First-principles data

We ran hybrid DFT (HSE06) on MgZr4Zn [P4/mmm] and found that its lowest q = 0 optical phonon frequency ν$_{opt}$ (minus sign if imaginary) is 84.27 cm⁻¹.
We ran DFT (PBEsol) on Ca$_2$PCl [R-3m] and found that its lowest q = 0 optical phonon frequency ν$_{opt}$ (minus sign if imaginary) is 95.20 cm⁻¹, its average high-frequency dielectric constant is 5.743, its mean coefficient of linear thermal expansion at T = 300 K is 22.91 ppm/K, its in-plane (⊥ c) coefficient of linear thermal expansion at 300 K is 19.23 ppm/K, its linear thermal expansion coefficient parallel to the c axis at 300 K is 30.29 ppm/K and its Grüneisen coefficient at a temperature of 300 K is 1.675.
When AgAl$_2$AsTe$_2$ [I-4m2] is calculated with DFT (PBEsol), the lowest q = 0 optical phonon frequency ν$_{opt}$ (minus sign if imaginary) is 36.23 cm⁻¹.
We ran DFT (PBEsol) on Pb$_4$SSe$_2$Te [R3m] (under 1.5 GPa pressure) and found that its lowest q = 0 optical phonon frequency ν$_{opt}$ (minus sign if imaginary) is 40.46 cm⁻¹.
We ran DFT (PBEsol) on Mg$_6$GeO$_8$ [Fm-3m] (biaxially strained by -4.5% in the (001) plane) and found that its lowest q = 0 optical phonon frequency ν$_{opt}$ (minus sign if imaginary) is 194.2 cm⁻¹, its average κ$_L$ at 300 K is 16.79 W/(m·K), its κ$_L$ perpendicular to c at 300 K is 18.99 W/(m·K), its phonon thermal conductivity along the c-axis at 300 K is 12.40 W/(m·K) and its average lattice thermal conductivity of the isotopically pure crystal at 300 K is 17.31 W/(m·K).
When In$_4$P$_3$Sb [Pmm2] is calculated with PET-MAD-S 1.6 (machine-learned potential), the lowest q = 0 optical phonon frequency ν$_{opt}$ (minus sign if imaginary) is 48.82 cm⁻¹.
When BaLu$_2$O$_4$ [Cmcm] is calculated with DFT (PBEsol), the lowest q = 0 optical phonon frequency ν$_{opt}$ (minus sign if imaginary) is 45.91 cm⁻¹, the average κ$_L$ at 300 K is 6.976 W/(m·K) and the average lattice thermal conductivity of the isotopically pure crystal at 300 K is 6.992 W/(m·K).
When NiGa [Cmcm] is calculated with MACE-MPA-0 (machine-learned potential), the lowest q = 0 optical phonon frequency ν$_{opt}$ (minus sign if imaginary) is 53.12 cm⁻¹.
When SrO$_3$ [Aea2] (under 15 GPa pressure) is calculated with DFT (PBEsol), the lowest q = 0 optical phonon frequency ν$_{opt}$ (minus sign if imaginary) is 26.75 cm⁻¹, the average high-frequency dielectric constant is 3.378 and the static refractive index n(0) averaged over directions is 1.838.
When Ba$_2$Cu$_3$Ga [Pmm2] is calculated with DFT (PBEsol), the lowest q = 0 optical phonon frequency ν$_{opt}$ (minus sign if imaginary) is 64.90 cm⁻¹.
When Nb2CoSi2 [Immm] is calculated with MACE-MPA-0 (machine-learned potential), the lowest q = 0 optical phonon frequency ν$_{opt}$ (minus sign if imaginary) is 116.5 cm⁻¹.
When RbGaSbH [P3m1] is calculated with SevenNet-l3i5+D3(BJ) (machine-learned potential), the lowest q = 0 optical phonon frequency ν$_{opt}$ (minus sign if imaginary) is 65.45 cm⁻¹.